crystal & symmetry & system & theory & remark & surface energy [J/m2] \\
\hline
Ta2WN3 & P-62m & (10-10) surface, 17.9 Å film & GGA-PBE & doubtful: it includes the strain energy of another functional's geometry & 2.4 \\